GeSi3 in P-6m2 was studied in optB88-vdW, where its volume equals 21.3 Å³/atom.
Within MACE-MPA-0 (machine-learned potential), HfZrGe2O8 in C222 is found to have a volume of 12.8 Å³/atom.